Simulation summary

crystal  space group  theory  pressure dependence of the mean index of refraction d⟨n⟩/dP [10⁻³ per GPa]  highest photoelastic stress coefficient [per TPa]  max. AOFM for longitudinal acoustic waves [10⁻¹⁵ s³/kg]  max. Brillouin FOM (n⁷p²/ρv) [10⁻⁹ m² s/kg]
CaTiSiO5  C2/c  r²SCAN+rVV10  0.71  8.20  0.35  71.1